Calculated properties

Crystal  Space group  Case  Functional  Remark  Result
ZrRuSi  P-62m  +4.5% uniaxial strain along [11-20]  LAK  doubtful: the k-mesh, or the interpolation on it, may be too coarse  reflectance (589 nm) 52.40 %; refractive index at a wavelength of 589 nm 4.233; imaginary refractive index (589 nm) 2.861
Zr3NbTi2Ge4  Amm2  +1.6% biaxial strain in the (100) plane  SCAN  -  reflectance (589 nm) 49.48 %; refractive index at a wavelength of 589 nm 3.377; imaginary refractive index (589 nm) 2.753; refractive index at a wavelength of 193 nm 1.821; imaginary refractive index (193 nm) 2.789
SrRhHgGa2  P4/mmm, tetragonal  in the SrCoHgGa2 lattice  DFT (PBEsol)  -  reflectance (589 nm) 43.47 %; refractive index at a wavelength of 589 nm 3.250; imaginary refractive index (589 nm) 2.221; refractive index at a wavelength of 193 nm 1.149; imaginary refractive index (193 nm) 1.865
Ir2NiCuAl6  Amm2  at 2.5 GPa  DFT (PBEsol)  -  reflectance (589 nm) 44.71 %; refractive index at a wavelength of 589 nm 3.153; imaginary refractive index (589 nm) 2.359; refractive index at a wavelength of 193 nm 1.900; imaginary refractive index (193 nm) 2.471
PdAuAg2Bi6  P2  -  r2SCAN meta-GGA  -  reflectance (589 nm) 68.50 %; refractive index at a wavelength of 589 nm 2.328; refractive index at a wavelength of 193 nm 0.801; imaginary refractive index (193 nm) 1.919
Ta3C  Cmcm  -  mBEEF  -  reflectance (589 nm) 56.25 %; refractive index at a wavelength of 589 nm 3.731; imaginary refractive index (589 nm) 3.424; refractive index at a wavelength of 193 nm 2.202; imaginary refractive index (193 nm) 2.772
Hf2InGe  P4/mmm, tetragonal  -  DFT (PBEsol)  -  reflectance (589 nm) 65.64 %; refractive index at a wavelength of 589 nm 2.999; imaginary refractive index (589 nm) 4.349; refractive index at a wavelength of 193 nm 1.502; imaginary refractive index (193 nm) 2.674
YCoIn5  P4/mmm, tetragonal  uniaxial [001] strain of +2.4%  DFT (PBEsol)  -  reflectance (589 nm) 65.33 %; refractive index at a wavelength of 589 nm 3.777; imaginary refractive index (589 nm) 4.556; refractive index at a wavelength of 193 nm 0.748; imaginary refractive index (193 nm) 2.272
InGa3PSb3  Amm2, orthorhombic  -1.5% biaxial strain parallel to (100)  DFT (PBEsol)  -  reflectance (589 nm) 43.70 %; refractive index at a wavelength of 589 nm 4.254; refractive index at a wavelength of 193 nm 0.778; imaginary refractive index (193 nm) 2.321
VMo3  Fm-3m  at 2.5 GPa  r2SCAN meta-GGA  -  reflectance (589 nm) 59.67 %; refractive index at a wavelength of 589 nm 3.783; imaginary refractive index (589 nm) 3.826; refractive index at a wavelength of 193 nm 0.831; imaginary refractive index (193 nm) 3.237
A15 Mo3Si  Pm-3n, cubic  -1.5% biaxial strain parallel to (001)  rMS-RPBEl  -  reflectance (589 nm) 58.42 %; refractive index at a wavelength of 589 nm 4.408; imaginary refractive index (589 nm) 3.628; refractive index at a wavelength of 193 nm 1.861; imaginary refractive index (193 nm) 2.764
AuCd2SnBi  P3m1  -  DFT (PBEsol)  -  reflectance (589 nm) 83.24 %; refractive index at a wavelength of 589 nm 1.373; imaginary refractive index (589 nm) 5.210; refractive index at a wavelength of 193 nm 0.590; imaginary refractive index (193 nm) 1.694
Sc2Pt3Pd3  Pmmm  -  r2SCAN meta-GGA  -  reflectance (589 nm) 59.05 %; refractive index at a wavelength of 589 nm 5.416; imaginary refractive index (589 nm) 3.427; imaginary refractive index (193 nm) 1.996
Sr3TiFe2O9  P4/mmm, tetragonal  -  r2SCAN meta-GGA  doubtful: two programs disagree under PBEsol  reflectance (589 nm) 34.13 %; imaginary refractive index (589 nm) 1.610
HgGeSe  P3m1  -  rSCAN  -  reflectance (589 nm) 48.26 %; refractive index at a wavelength of 589 nm 4.473; imaginary refractive index (589 nm) 2.150; refractive index at a wavelength of 193 nm 0.751; imaginary refractive index (193 nm) 1.972
Zr6AlSi  P-6m2, hexagonal  -  DFT (PBEsol)  -  reflectance (589 nm) 57.94 %; refractive index at a wavelength of 589 nm 3.437; imaginary refractive index (589 nm) 3.606; refractive index at a wavelength of 193 nm 1.444; imaginary refractive index (193 nm) 2.514